Computed values

Q: What does r2SCAN meta-GGA give for tetragonal PbRu$_{2}$NbO$_{6}$ in No. 123 (remark: doubtful: it includes the strain energy of another functional's geometry)?
A: The formation energy from the elements is -1.00 eV/atom.

Task: estimate the MACE-MPA-0 (machine-learned potential) result for hexagonal BiP (bismuth phosphide) in No. 186.
Answer: formation energy from the elements 0.23 eV/atom

Task: estimate the DFT (PBEsol) result for rhombohedral GaAlO$_{3}$ in No. 161.
Answer: formation energy from the elements -2.47 eV/atom

Task: estimate the LAK result for orthorhombic ZrSi$_{3}$Ge$_{4}$ in No. 38 (remark: doubtful: it includes the strain energy of another functional's geometry).
Answer: formation energy from the elements 0.25 eV/atom

Q: What does r2SCAN meta-GGA give for tetragonal SrAg$_{2}$O$_{2}$ in No. 141?
A: The formation energy from the elements is -1.28 eV/atom.

Q: What does RPBE give for Sr2PbTiO6 in P4/mmm (remark: doubtful: it includes the strain energy of another functional's geometry)?
A: The formation energy from the elements is -2.15 eV/atom.

Q: What does PET-OMat-S (machine-learned potential) give for YSc2N3 in Cmcm?
A: The formation energy from the elements is -1.78 eV/atom.

In experiments on FeSi (P213), the formation enthalpy is -80.33 kJ/mol (298 K).
Task: estimate the LAK result for CsCl-type iron monosilicide (remark: doubtful: it includes the strain energy of another functional's geometry).
Answer: formation energy from the elements 0.05 eV/atom